{"compound": "amorphous phase of In-Ga-Zn-O with 4:1:1 cation stoichiometry", "system": "Ga atom (bonded to 4 O; 3.99 Å from the defect) at an O vacancy (charge 0; the missing O was bonded to 3 In and 2 Zn; nearest metals In at 1.5 Å, In at 2.3 Å, In at 2.4 Å, Zn at 2.4 Å and Zn at 2.5 Å)", "method": "LAK on r2SCAN geometries", "remark": "such values missed their lab check; a learned potential made the glass", "quadrupole coupling C_Q of ⁷¹Ga [MHz]": -25.2}
{"compound": "amorphous In-Ga-O with In:Ga = 1:5", "system": "Ga atom (bonded to 4 O; 2.33 Å from the defect) at interstitial H (charge +1; as a hydroxyl; nearest metals Ga at 2.3 Å, Ga at 2.5 Å, Ga at 2.6 Å, Ga at 2.7 Å and Ga at 2.9 Å)", "method": "r2SCAN", "remark": "such values missed their lab check; a learned potential made the glass", "quadrupole coupling C_Q of ⁷¹Ga [MHz]": 20.5, "field-gradient asymmetry η": 0.27}
{"compound": "amorphous phase of In-Ga-Zn-O with 1:3:2 cation stoichiometry", "system": "Ga atom (with a share of the trapped electrons; neighbours O at 1.82, 1.86 and 2.05 Å; nearest metal In at 2.57 Å; 2.34 Å from the defect) at interstitial H (charge -1; as a hydroxyl; nearest metals Ga at 2.3 Å, Zn at 2.4 Å, Zn at 2.7 Å, In at 2.8 Å and Ga at 2.8 Å)", "method": "HSE06 on r2SCAN geometries", "remark": "such values missed their lab check; a learned potential made the glass; metals trap two of the electrons, and in HSE06 such forms are almost never as stable as charge +1; includes a lasting rearrangement of the glass", "quadrupole coupling C_Q of ⁷¹Ga [MHz]": 34.5, "field-gradient asymmetry η": 0.47}
{"compound": "amorphous In-Ga oxide (In:Ga = 1:2)", "system": "Ga atom (bonded to 4 O; 3.80 Å from the defect) at interstitial H (charge +1; as a hydroxyl; nearest metals Ga at 2.5 Å, Ga at 2.7 Å, Ga at 2.7 Å, In at 2.7 Å and Ga at 3.3 Å)", "method": "HSE06 on r2SCAN geometries", "remark": "such values missed their lab check; a learned potential made the glass", "quadrupole coupling C_Q of ⁷¹Ga [MHz]": 10.7}
{"compound": "amorphous In-Ga-Zn oxide (In:Ga:Zn = 2:1:3)", "system": "Ga atom (bonded to 4 O; 3.80 Å from the defect) at an O vacancy (charge +2; the missing O was bonded to 2 In and 1 Zn; nearest metals Zn at 2.4 Å, Zn at 2.6 Å, In at 2.7 Å, In at 3.0 Å and In at 3.1 Å)", "method": "LAK on r2SCAN geometries", "remark": "such values missed their lab check; a learned potential made the glass", "quadrupole coupling C_Q of ⁷¹Ga [MHz]": 15.5}
{"compound": "amorphous phase of In-Ga-Zn-O with 1:2:1 cation stoichiometry", "system": "Ga atom (bonded to 4 O; 2.89 Å from the defect) at interstitial H (charge +1; as a hydroxyl; nearest metals Ga at 2.4 Å, Ga at 2.8 Å, Ga at 2.8 Å, Zn at 2.8 Å and Ga at 2.9 Å)", "method": "r2SCAN", "remark": "such values missed their lab check; a learned potential made the glass; includes a lasting rearrangement of the glass; the sign means little, as η is near 1", "quadrupole coupling C_Q of ⁷¹Ga [MHz]": -22.5, "field-gradient asymmetry η": 0.99}
{"compound": "amorphous In-Ga-O with In:Ga = 1:1", "system": "Ga atom (bonded to 5 O; to 4 O without the defect; 2.12 Å from the defect) at an O vacancy (charge +2; the missing O was bonded to 1 In and 2 Ga; nearest metals Ga at 1.9 Å, Ga at 2.1 Å, In at 2.4 Å, In at 3.4 Å and In at 3.6 Å)", "method": "HSE06 on r2SCAN geometries", "remark": "such values missed their lab check; a learned potential made the glass", "quadrupole coupling C_Q of ⁷¹Ga [MHz]": -22.1}
{"compound": "amorphous Ga-Zn-O with Ga:Zn = 1:1", "system": "Ga atom (bonded to 4 O at 1.82 to 1.90 Å) (the higher in coupling of 2 such), quenched, defect-free, sample ID 6", "method": "HSE06 on r2SCAN geometries", "remark": "such values missed their lab check; a learned potential made the glass", "quadrupole coupling C_Q of ⁷¹Ga [MHz]": 25.7}
{"compound": "amorphous Ga-Zn oxide (Ga:Zn = 5:1)", "system": "Ga atom (bonded to 4 O; 3.01 Å from the defect) at interstitial H (charge -1; as H on metal; nearest metals Ga at 1.6 Å, Ga at 2.1 Å, Ga at 2.5 Å, Ga at 3.0 Å and Ga at 3.7 Å)", "method": "r2SCAN", "remark": "such values missed their lab check; a learned potential made the glass; usually not the lowest form at this charge; includes a lasting rearrangement of the glass", "quadrupole coupling C_Q of ⁷¹Ga [MHz]": 9.5, "field-gradient asymmetry η": 0.84}
{"compound": "Ga2O3 (amorphous)", "system": "Ga atom (bonded to 4 O; 3.19 Å from the defect) at interstitial H (charge -1; as a hydroxyl; nearest metals Ga at 2.4 Å, Ga at 2.4 Å, Ga at 2.5 Å, Ga at 3.0 Å and Ga at 3.2 Å)", "method": "r2SCAN", "remark": "such values missed their lab check; a learned potential made the glass; metals trap two of the electrons", "quadrupole coupling C_Q of ⁷¹Ga [MHz]": -15.3, "field-gradient asymmetry η": 0.59}
{"compound": "amorphous phase of In-Ga-Zn-O with 1:4:1 cation stoichiometry", "system": "Ga atom (bonded to 5 O at 1.84 to 2.23 Å), quenched, defect-free, sample ID 8", "method": "HSE06 on r2SCAN geometries", "remark": "such values missed their lab check; a learned potential made the glass", "quadrupole coupling C_Q of ⁷¹Ga [MHz]": -24.9}
{"compound": "amorphous phase of In-Ga-Zn-O with 2:3:1 cation stoichiometry", "system": "Ga atom (bonded to 4 O at 1.80 to 1.93 Å), quenched, defect-free, sample ID 6", "method": "r2SCAN", "remark": "such values missed their lab check; a learned potential made the glass", "quadrupole coupling C_Q of ⁷¹Ga [MHz]": 29.0, "field-gradient asymmetry η": 0.48}
{"compound": "amorphous Ga-Zn oxide (Ga:Zn = 2:1)", "system": "Ga atom (bonded to 4 O; 3.77 Å from the defect) at an O vacancy with one H 3.4 Å away (charge +1; as H on metal; the missing O was bonded to 2 Ga and 1 Zn; the metals nearest to the vacant site are Ga at 1.7 Å, Ga at 2.0 Å, Zn at 2.1 Å, Ga at 3.3 Å and Zn at 3.4 Å)", "method": "LAK on r2SCAN geometries", "remark": "such values missed their lab check; a learned potential made the glass; the sign means little, as η is near 1", "quadrupole coupling C_Q of ⁷¹Ga [MHz]": -21.5}
{"compound": "amorphous InGaZnO4 (cooled at 3 K/ps)", "system": "Ga atom (bonded to 4 O; 3.27 Å from the defect) at interstitial H (charge -1; as H on metal; nearest metals Zn at 1.6 Å, Ga at 1.7 Å, Zn at 3.0 Å, Ga at 3.2 Å and In at 3.3 Å)", "method": "r2SCAN", "remark": "such values missed their lab check; a learned potential made the glass; usually not the lowest form at this charge", "quadrupole coupling C_Q of ⁷¹Ga [MHz]": 28.3, "field-gradient asymmetry η": 0.81}
{"compound": "amorphous Ga-Zn oxide (Ga:Zn = 1:2)", "system": "Ga atom (neighbours O at 1.82, 1.84 and 1.86 Å; H at 1.68 Å; nearest metal Zn at 2.77 Å; 1.68 Å from the defect) at an O vacancy with one H 4.0 Å away (charge -1; as H on metal; the missing O was bonded to 1 Ga and 2 Zn; the metals nearest to the vacant site are Zn at 1.4 Å, Zn at 1.7 Å, Ga at 2.1 Å, Ga at 3.1 Å and Zn at 3.2 Å)", "method": "LAK on r2SCAN geometries", "remark": "such values missed their lab check; a learned potential made the glass; metals trap two of the electrons, and in HSE06 such forms are almost never as stable as charge +1", "quadrupole coupling C_Q of ⁷¹Ga [MHz]": -11.6, "field-gradient asymmetry η": 0.70}
{"compound": "amorphous In-Ga-Zn oxide (In:Ga:Zn = 3:2:1)", "system": "Ga atom (bonded to 4 O at 1.83 to 1.90 Å), defect-free, quenched sample 4", "method": "r2SCAN", "remark": "such values missed their lab check; a learned potential made the glass", "quadrupole coupling C_Q of ⁷¹Ga [MHz]": 16.2, "field-gradient asymmetry η": 0.48}
{"compound": "amorphous In-Ga-O with In:Ga = 2:1", "system": "Ga atom (bonded to 5 O; 3.75 Å from the defect) at interstitial H (charge -1; as H on metal; nearest metals Ga at 1.7 Å, In at 1.9 Å, In at 2.9 Å, In at 3.2 Å and Ga at 3.6 Å)", "method": "r2SCAN", "remark": "such values missed their lab check; a learned potential made the glass; usually not the lowest form at this charge; the sign means little, as η is near 1", "quadrupole coupling C_Q of ⁷¹Ga [MHz]": 13.7, "field-gradient asymmetry η": 0.97}
{"compound": "amorphous phase of In-Ga-Zn-O with 2:1:1 cation stoichiometry", "system": "Ga atom (bonded to 4 O; 3.62 Å from the defect) at an O vacancy holding one H (charge -1; as H on metal; the missing O was bonded to 1 In, 1 Ga and 1 Zn; nearest metals Zn at 1.5 Å, Ga at 1.8 Å, In at 2.0 Å, Ga at 2.7 Å and Zn at 3.5 Å)", "method": "HSE06 on r2SCAN geometries", "remark": "such values missed their lab check; a learned potential made the glass; the structure isn't a minimum in HSE06; it may ionize in a larger cell; metals trap two of the electrons, and in HSE06 such forms are almost never as stable as charge +1", "quadrupole coupling C_Q of ⁷¹Ga [MHz]": 20.6}
{"compound": "amorphous phase of In-Ga-Zn-O with 1:3:6 cation stoichiometry", "system": "Ga atom (bonded to 5 O; 3.45 Å from the defect) at interstitial H (charge +1; as a hydroxyl; nearest metals Zn at 2.5 Å, Ga at 2.7 Å, In at 2.8 Å, Zn at 3.0 Å and Zn at 3.1 Å)", "method": "LAK on r2SCAN geometries", "remark": "such values missed their lab check; a learned potential made the glass", "quadrupole coupling C_Q of ⁷¹Ga [MHz]": -7.7}